{"compound": "heavily doped InSb (F-43m) with 3.12% substitution of Sb by O ([O] = 4.5×10²⁰ cm⁻³)", "system": "neutral dopant repeated periodically, cell clamped at the dopant-free r2SCAN+rVV10 lattice, SO coupling ignored", "method": "HSE06 on r2SCAN geometries", "remark": "not checked against measurements; its carriers are neither clearly free nor bound", "band velocity relative to the undoped band's (corrected for the array's band folding, conduction band, at the level that one electron per dopant would reach)": 0.84, "spectral weight kept by the unfolded band (conduction band, at the level that one electron per dopant would reach) [%]": 69, "share of the band on O (conduction band, at the level that one electron per dopant would reach) [%]": 1.0, "share of the band on the replaced atom before doping (conduction band, at the level that one electron per dopant would reach) [%]": 1.5}
{"compound": "HfO2/SiO2/strained-Si0.75Ge0.25(001) stack (Si in-plane lattice parameter)", "system": "Si atom (bonded to 1 O at 1.63 Å, 1 S at 1.99 Å and 2 Ge at 2.45 to 2.46 Å; bonded to the added S; 0.1 Å into the Si0.75Ge0.25 from the Si0.75Ge0.25/SiO2 interface at the channel's lower face) at a Si dangling bond (backed by two Ge and one O) with added S (charge 0; spin moment 1 μB; 0.8 Å into the amorphous SiO2 from the Si0.75Ge0.25/SiO2 interface at the channel's lower face) in a stack", "method": "PBEsol ΔSCF on HSE06 geometries", "remark": "atoms' shifts narrowly missed their lab check; one small model of the interface; the alloy is an ordered stand-in; the frozen core made Si's shifts 12% too large in test molecules", "initial-state part of the Si 2p shift (relative to the same atom without the defect) [eV]": -0.11}
{"compound": "m-phase HfO2 (P21/c) containing strontium at 3.12% and molybdenum at 3.12% of all cations", "system": "fully relaxed, single Hf30SrMoO64 SQS", "method": "DFT (r2SCAN)", "remark": "not checked against measurements", "energy relative to the polar Pca21 phase [meV per formula unit]": -49.3}
{"compound": "cation-deficient rocksalt ZnO with 2.08% Ce and 2.08% compensating vacancies on the cation sublattice", "system": "fully relaxed, single Zn46CeO48 SQS", "method": "DFT (LDA)", "remark": "not checked against measurements", "lattice constant a [Å]": 4.229}